Computed values

Q: What does r²SCAN give for CaThSe2 (R3m)?
A: The magnetic moment per atom is 0.00 μB/atom.

Task: estimate the r²SCAN result for Ba2Ti2SiO8 (Pc).
Answer: magnetic moment per atom 0.00 μB/atom

Q: What does r²SCAN+rVV10 give for TeO2 (Fdd2)?
A: The magnetic moment per atom is 0.00 μB/atom.

Q: What does rev-vdW-DF2 give for RbSnF3 (R3c)?
A: The magnetic moment per atom is 0.00 μB/atom.